Computed values

[r2SCAN] BaIrZn2 intermetallic in Cmcm: enthalpy of formation = -0.33 eV atom⁻¹
[Boltzmann equation in r2SCAN] barium platinum arsenide BaPt4As6 in C2/c, temperature: 300: isotropic average of the lattice thermal conductivity tensor at 300 K (Boltzmann transport, r2SCAN meta-GGA) = 9.05 W/mK, lattice contribution to the thermal conductivity along the least conducting axis at 300 K, calculated by solving the BTE with the r²SCAN functional = 8.33 W/mK, ratio of maximum to minimum directional lattice thermal conductivity at 300 K from the Boltzmann transport equation with the r2SCAN functional = 1.17, r2SCAN BTE mode-averaged phonon linewidth normalized by frequency at 300 K = 0.45 %, relative coherence contribution to the lattice thermal conductivity at 300 K (BTE, r2SCAN) = 1.36 %
[r2SCAN+rVV10] magnesium cadmium zinc selenide MgCd2ZnSe4 in I-4: shear modulus of elasticity = 18 GPa, Young's modulus of elasticity = 49 GPa
[r2SCAN+rVV10] BiSc3Te2 in Immm: total magnetic moment per atom = 0.00 μ_B/atom
[r2SCAN] zirconium titanium nitride ZrTi4N6 in Cmcm, C_{i} center: single-atom carbon binding energy in the host = -3.90 eV, relaxation volume Ω_rel of an interstitial carbon atom = 10.5 Å^3, net spin moment change of the simulation cell after inserting one carbon atom = 0.00 μB
[r2SCAN] Ba2Sn3O8 in C2/m: bulk modulus B = 106 GPa
[r2SCAN] Ca2Al3Si in R-3m, (11-23) surface: workfunction = 3.34 eV
[r2SCAN+rVV10] LaZn3In intermetallic in Cmme: ρ_calc = 7.22 g/cm^3, energy relative to competing phases = 3 meV per atom, cohesive energy (E_coh) = 2.83 eV atom⁻¹, total DOS at the Fermi energy = 0.41 per eV per atom
[r2SCAN+U] CaZn8Fe3(PO4)8 in P-1 (remark: the magnetic order is undecided): total magnetic moment per atom = 0.23 μ_B/atom
[HSE06] manganese zirconium oxide MnZr15O32 in P1: calculated band-gap energy = 2.87 eV
[r2SCAN+rVV10] Cu2ZnSnTe2Se2 in C2: ρ_calc = 5.92 g/cm^3, energy relative to competing phases = 36 meV per atom, cohesive energy (E_coh) = 3.32 eV atom⁻¹
[r2SCAN] Y2TeSe in R3m: mean atomic volume = 26.6 Å³ per atom